{"formula": "Sn4Ge2Si3C3", "sg": "No. 8", "xc": "r²SCAN", "average nearest-neighbor distance for germanium atoms [angstrom]": 2.061, "average nearest-neighbor distance for tin atoms [angstrom]": 2.283}
{"formula": "Si2Ge3C", "sg": "No. 44", "xc": "r²SCAN", "average nearest-neighbor distance for germanium atoms [angstrom]": 2.045}